Calculated properties

Calculations on Ni3Co3FeMn (space group Cccm, #66) ((001) in-plane biaxial strain of +1%) with MACE-MPA-0 (machine-learned potential) yield a strain energy of 1.533 meV atom⁻¹ and an average in-plane normal stress (+ tensile, − compressive) of 2.107 GPa.

With r2SCAN, we obtain for SiO2 (space group P6222, #180) (uniaxially strained by +2.4% along [0001]) a strain energy of 2.659 meV atom⁻¹ and an applied uniaxial stress (σ > 0 for tension) of 2.688 GPa.